We ran CHGNet 0.3.0 (machine-learned potential) on HfMoZrNbO8 (No. 3) (remark: without LO-TO splitting) and found that its highest phonon wavenumber at q = 0 (without LO–TO splitting) is 727 cm⁻¹.